Simulation summary

Formula & Space group & Method & Result \\
\hline
cesium thorium nickel germanide (CsThNi$_4$Ge$_4$) & P4/mmm & r2SCAN+rVV10 & net magnetization 0.1 μB/atom \\
ZIF(Zn) functionalized with CN at ligand site 2 and having H at sites 4 and 5 & - & our DFT code (PBE-D3) & bulk modulus of elasticity 6.47 GPa; static relative permittivity 2.60; theoretical density 1.03 g/cm3 \\
BaCI & P21/c & hybrid DFT (HSE06) & theoretical band gap 3.6 eV \\
GaSb with 40% AlSb, doped with 10^17.3 cm⁻³ Be, grown at 400 °C with anion share 0.65 and 10^−3 bar of hydrogen, annealed at 350 °C & - & VASP (PBEsol with hybrid band edges) & log10 of the hole concentration in cm⁻³ 17.26; dopant chemical potential relative to saturation -0.388 eV \\